{"formula": "reaction Ru(CH2CHCHCH2)(PhEt)* → Ru(CH2CHCHCH2)* + PhEt* on Ru(10-15)", "case": "PhEt: ethylbenzene", "xc": "harmonic transition-state theory on r²SCAN+rVV10//rev-vdW-DF2", "remark": "the same calculation in rev-vdW-DF2 missed its lab check on barriers; the path may rise further; only an estimate, as no saddle converged", "log10 k_fwd (s⁻¹) at 200 °C": 11.3, "log10 k_fwd (s⁻¹) at 300 °C": 11.4, "log10 k_fwd (s⁻¹) at 400 °C": 11.6, "log₁₀(k_−1/s⁻¹), reverse step, per site with θ = 1 for each reacting adsorbate, T = 300 °C": -3.8, "log10 of the reaction probability per gas-surface collision at 300 °C": 0.0}
{"formula": "Sc3Ni4Ge4 (scandium nickel germanide)", "sg": "Immm", "case": "r²SCAN geometry, a < b < c setting", "xc": "DFT (PBEsol)", "ballistic conductance per unit area across the (111) plane [×10¹⁵ S/m²]": 0.382}
{"formula": "2H-MoS2", "sg": "P63/mmc", "case": "Rh on Mo's site", "xc": "r²SCAN+rVV10 with HSE06 band edges", "remark": "such peaks were too low in GaN", "PL band maximum ħω_max for radiative capture of a VBM hole in charge state -1 [eV]": 0.65}
{"formula": "one Ne atom on free-standing monolayer 1T-HfS2 with one S vacancy in the upper face", "xc": "transition-state theory on RPBE-D3(0) on r²SCAN+rVV10 geometries", "remark": "not checked against measurements; rough, by a factor of ten or more; no tunnelling", "common logarithm of the passage rate in s⁻¹ through one opening from gas at 1 bar and 25 °C": -59.2, "common logarithm of the passage rate in s⁻¹ through one opening from gas at 1 bar and 400 °C": -22.8}
{"formula": "atomic Cl adsorbed on bare monoclinic ZrO2(-111)", "case": "adsorbate surface density 0.75 × 10¹⁸ m⁻²", "xc": "r²SCAN+rVV10", "remark": "not checked against measurements", "ΔE_ads (negative means binding) [eV]": -1.69, "ΔE_ads relative to ½ Cl2(g) [eV]": -0.38}
{"formula": "HfO2", "sg": "Pca21", "case": "N on O's site next to a vacancy of O, in its lowest form at each charge", "xc": "HSE06 hybrid DFT", "remark": "the supercell may bias an open shell's anisotropy; not checked against measurements", "algebraically smallest eigenvalue of Pij, the elastic dipole tensor, in the 0 charge state (positive if the crystal expands) [eV]": -3.5, "intermediate principal elastic dipole component, charge 0 (sign convention: positive = expansive) [eV]": 0.9, "elastic dipole tensor, max. principal value (q = 0, > 0 for expansion) [eV]": 4.6}
{"formula": "first transition state in the aqueous cleavage of the B-O bond of [B(OH)F2-OSiH3]⁻ (a cluster model of borosilicate glass) by HF", "case": "3 further explicit waters, etchant at 1 mol/L, dissociative path; at this point: B-O breaks and H transfer", "xc": "ωB97M-V/SMD//B3LYP-D4", "B-O Wiberg bond order (bond to the leaving group)": 0.15, "intrinsic atomic orbital (IAO) charge on the B center [e]": 1.08, "net atomic charge of the leaving O from IAO population analysis [e]": -0.89}
{"formula": "(110) face of bare molybdenum", "case": "ordered monolayer of the sulfonic acid C18H38O3S (R-SO3H → RSO3* + ½ H2, R = octadecyl)", "xc": "BEEF-vdW on rev-vdW-DF2 geometries", "remark": "this kind of calculation missed its lab check", "energetically most favorable coverage on a per-molecule basis (out of 3.58, 4.09 and 4.77) [molecules/nm²]": 3.58}
{"formula": "amorphous InGaZnO4 of low density (5.24 g/cm³)", "case": "H atom (neighbours Zn at 1.76 Å (which has 4 O); nearest O at 2.39 and 2.56 Å) with the most spin in its sphere at interstitial H (charge 0; as H on metal; nearest metals Zn at 1.8 Å, Ga at 3.1 Å, Zn at 3.2 Å, In at 3.2 Å and In at 3.3 Å)", "xc": "HSE06 on r²SCAN geometries", "remark": "a learned potential made the glass; this form is never the stable one in HSE06", "one-third of the trace of the ¹H hyperfine tensor [MHz]": 1113, "A_min(¹H) (hyperfine principal value of smallest magnitude) [MHz]": 1109, "principal value of A(¹H) with the second-largest magnitude [MHz]": 1114, "largest-magnitude principal value of the ¹H hyperfine tensor [MHz]": 1115}
{"formula": "gaseous ReI4⁺", "case": "triplet, cation of: rhenium tetraiodide", "xc": "r²SCAN-D4//ωB97X-D3(BJ)", "remark": "the singlet is spin-contaminated, so the true gap is probably about twice this", "Eel(S = 0) − Eel(S = 1) [eV]": 0.27}
{"formula": "gaseous InH2(NCO)", "xc": "PBE0-D3(BJ)", "d(In-H), centre to ligand [Å]": 1.702, "d(In-N), centre to ligand [Å]": 2.048, "IAO partial charge of the central In atom [e]": 0.85, "QTAIM charge on the central In [e]": 1.32}
{"formula": "the aqueous conversion of [PbCl2(H2O)] (trigonal pyramidal, singlet) to [PbCl2] (bent, singlet)", "case": "balanced by liquid water", "xc": "r²SCAN-D4/SMD//B3LYP-D4 with no outer waters", "remark": "not checked against measurements", "standard Gibbs free energy change at 25 °C [kJ mol⁻¹]": 14.5}
{"formula": "amorphous In-Ga-Zn oxide (In:Ga:Zn = 4:1:1)", "case": "Zn atom (bonded to 4 O at 1.96 to 2.08 Å), defect-free, quenched sample 3", "xc": "r²SCAN with semicore states", "remark": "such values missed their lab check; a learned potential made the glass; the sign means little, as η is near 1", "⁶⁷Zn C_Q [MHz]": 14.2}
{"formula": "a-Si3N4 slab terminated by NH2 (4.3 nm⁻²) and NH (4.3 nm⁻²)", "case": "tetrakis(dimethylamido)hafnium adsorbed on a full inhibitor layer of acetylacetone (enol) (bound by Hacac + NH2* → C5H7O2* + NH3; 3.4 per nm²), less one molecule per cell,, 10 Pa gas pressure, 1.16 nm² cell", "xc": "transition-state theory on r²SCAN+rVV10", "remark": "not checked against measurements; one patch of a glass that a learned potential made; the slab has a lower form; with estimated vibrations", "log10(equilibrium coverage) of the molecularly adsorbed species at 250 °C, as a fraction of sites and with reactions neglected": -9.7}
{"formula": "dissociation step *Co(CO)2 → *Co(CO) + *CO on the (110) facet of CoAl terminated by both Al and Co", "xc": "harmonic transition-state theory on rev-vdW-DF2", "remark": "this method missed its lab check on barriers", "log10 k_fwd (s⁻¹) at 200 °C": 7.1, "log10 k_fwd (s⁻¹) at 300 °C": 8.1, "log10 k_fwd (s⁻¹) at 400 °C": 8.9, "log₁₀(k_−1/s⁻¹), reverse step, per site with θ = 1 for each reacting adsorbate, T = 300 °C": 8.3}
{"formula": "formation of cyclo[CH(SiCl)CHCHCHCH]* and Cl* from cyclo[CH(SiCl2)CHCHCHCH]* on the NiSi(111) facet with Ni/Si termination", "xc": "rev-vdW-DF2", "remark": "not checked against measurements", "ΔE_rxn (species adsorbed separately) [eV]": -0.25}